* amorphous ternary oxide containing gallium and zinc in a mole ratio of 2 to 1, Ga atom (bonded to 4 O; 2.30 Å from the defect) at interstitial H (charge +1; as a hydroxyl; nearest metals Ga at 2.3 Å, Ga at 2.6 Å, Ga at 2.7 Å, Ga at 3.1 Å and Ga at 3.3 Å): HSE06 on r2SCAN geometries (remark: such values missed their lab check; a learned potential made the glass; includes a lasting rearrangement of the glass) ⁷¹Ga quadrupole coupling C_Q (eQV_zz/h) 18.6 MHz
* a-In–Ga–Zn–O with cation ratio In:Ga:Zn = 2:3:1, Ga atom (bonded to 5 O; 3.93 Å from the defect) at interstitial H (charge -1; as a hydroxyl; nearest metals Ga at 2.5 Å, In at 2.7 Å, Ga at 2.9 Å, In at 2.9 Å and Ga at 3.1 Å): LAK on r2SCAN geometries (remark: such values missed their lab check; a learned potential made the glass; metals trap two of the electrons, and in HSE06 such forms are almost never as stable as charge +1) ⁷¹Ga quadrupole coupling C_Q (eQV_zz/h) 20.9 MHz
* amorphous In-Ga-Zn oxide (In:Ga:Zn = 1:4:1), Ga atom (bonded to 4 O; 2.84 Å from the defect) at an O vacancy (charge +2; the missing O was bonded to 2 Ga and 2 Zn; nearest metals Ga at 2.0 Å, Zn at 2.4 Å, Ga at 2.8 Å, Zn at 2.9 Å and Zn at 3.3 Å): LAK on r2SCAN geometries (remark: such values missed their lab check; a learned potential made the glass) ⁷¹Ga quadrupole coupling C_Q (eQV_zz/h) 27.7 MHz
* amorphous In-Ga oxide (In:Ga = 1:5), Ga atom (bonded to 5 O; 3.50 Å from the defect) at interstitial H (charge -1; as H on metal; nearest metals Ga at 1.5 Å, Ga at 3.0 Å, Ga at 3.0 Å, Ga at 3.2 Å and Ga at 3.3 Å): HSE06 on r2SCAN geometries (remark: such values missed their lab check; a learned potential made the glass; usually not the lowest form at this charge) ⁷¹Ga quadrupole coupling C_Q (eQV_zz/h) -9.2 MHz
* amorphous Ga2O3, Ga atom (bonded to 5 O; 3.68 Å from the defect) at interstitial H (charge -1; as H on metal; nearest metals Ga at 1.5 Å, Ga at 2.6 Å, Ga at 2.6 Å, Ga at 2.7 Å and Ga at 3.4 Å): LAK on r2SCAN geometries (remark: such values missed their lab check; a learned potential made the glass; usually not the lowest form at this charge) ⁷¹Ga quadrupole coupling C_Q (eQV_zz/h) -12.7 MHz
* amorphous ternary oxide containing indium and gallium in a mole ratio of 1 to 2, Ga atom (bonded to 4 O; 3.33 Å from the defect) at interstitial H (charge +1; as a hydroxyl; nearest metals Ga at 2.5 Å, Ga at 2.7 Å, Ga at 2.7 Å, In at 2.7 Å and Ga at 3.3 Å): LAK on r2SCAN geometries (remark: such values missed their lab check; a learned potential made the glass; the sign means little, as η is near 1) ⁷¹Ga quadrupole coupling C_Q (eQV_zz/h) 11.2 MHz
* amorphous Ga-Zn oxide (Ga:Zn = 5:1), Ga atom (bonded to 4 O; 3.42 Å from the defect) at interstitial H (charge +1; as a hydroxyl; nearest metals Ga at 2.5 Å, Ga at 2.5 Å, Ga at 2.8 Å, Zn at 3.1 Å and Zn at 3.3 Å): r2SCAN meta-GGA (remark: such values missed their lab check; a learned potential made the glass) ⁷¹Ga quadrupole coupling C_Q (eQV_zz/h) 20.7 MHz, EFG asymmetry parameter η 0.10
* amorphous-phase InGaZnO4, Ga atom (bonded to 4 O; 3.10 Å from the defect) at an O vacancy holding one H (charge -1; as H on metal; the missing O was bonded to 1 In, 1 Ga and 1 Zn; nearest metals Zn at 1.7 Å, In at 1.9 Å, Ga at 2.3 Å, Ga at 2.6 Å and Ga at 3.1 Å): LAK on r2SCAN geometries (remark: such values missed their lab check; a learned potential made the glass; it may ionize in a larger cell; metals trap two of the electrons, and in HSE06 such forms are almost never as stable as charge +1) ⁷¹Ga quadrupole coupling C_Q (eQV_zz/h) -13.1 MHz
* amorphous ternary oxide containing indium and gallium in a mole ratio of 1 to 1, Ga atom (bonded to 4 O; 3.43 Å from the defect) at an O vacancy (charge 0; the missing O was bonded to 3 Ga; nearest metals Ga at 1.5 Å, Ga at 1.6 Å, Ga at 2.4 Å, In at 3.4 Å and Ga at 3.4 Å): r2SCAN meta-GGA (remark: such values missed their lab check; a learned potential made the glass) ⁷¹Ga quadrupole coupling C_Q (eQV_zz/h) 14.6 MHz, EFG asymmetry parameter η 0.68